DFT results

Within DFT-PBEsol, Mg3ZnAl3 (10-10) [P6_3/m] (13.7 Å film) is found to have an electron work function of 3.83 eV.
BaGa5 (11-20) [P6/mmm] (9.1 Å film) was studied in DFT (r2SCAN), where its electron work function equals 3.24 eV.
Within HISS, YSc4Pd5 (110) [P4/mmm] (9.4 Å film) is found to have an electron work function of 3.42 eV.
Within DFT-PBEsol, Mo4Cr (110) [I4/m] (4.9 Å film) is found to have an electron work function of 4.32 eV.